Computed values

Compound  System  Theory  Remark  Net Bader charge per area of the lower TiSi2 [e/nm²]  Net Bader charge per area of the Ta [e/nm²]  Net Bader charge per area of the upper Mo [e/nm²]
C54 TiSi2(001) / 4 atomic planes of bcc Ta(110) / bcc Mo(110) junction  bottom to top, 6:15:16 surface-cell matching, strain up to 4%, close-packed rows rotated by 1° then 0° from one crystal to the next, a < b < c  DFT (r2SCAN)  an idealized interface  -2.4  4.6  -2.1